Q: What does r2SCAN+rVV10 give for the calcium scandium sulfide CaSc$_{2}$S$_{4}$ in Pnma, #62?
A: The bulk elastic modulus is 79 GPa.

Q: What does r²SCAN give for Sc5Sn3 in P63/mcm?
A: The bulk elastic modulus is 77 GPa.

Task: estimate the r2SCAN+rVV10 result for the magnesium beryllium lead arsenide MgBePb$_{2}$As$_{4}$ in I$\bar{4}$, #82.
Answer: bulk elastic modulus 55 GPa

Task: estimate the r²SCAN result for the zirconium nitride Zr$_{8}$N$_{5}$ in P$\bar{4}$m2, #115.
Answer: bulk elastic modulus 193 GPa